NaYZr2O6 in Fm-3m by GGA-PBE -> lowest optical phonon at the zone centre (negative if imaginary) -300.0 cm⁻¹
tetragonal VSiO₄ in I4₁md, tetragonal by GGA-PBEsol -> lowest optical phonon at the zone centre (negative if imaginary) 194.5 cm⁻¹
trigonal NaLi₅P₂ in P3m1, trigonal by DFT-LDA -> lowest optical phonon at the zone centre (negative if imaginary) 118.3 cm⁻¹
rhombohedral Sc₅AlN₆ in R32, rhombohedral by PET-OMAD-S (machine-learned potential) -> lowest optical phonon at the zone centre (negative if imaginary) 85.80 cm⁻¹